{"formula": "tetragonal Ti8Mo2NiPt", "sg": "I4/mmm", "xc": "r²SCAN", "remark": "doubtful: the cell and its end members may not have kept one structure", "energy of mixing from Ti4MoNi and Ti4MoPt in the P4/mmm structure [meV/atom]": -5.004}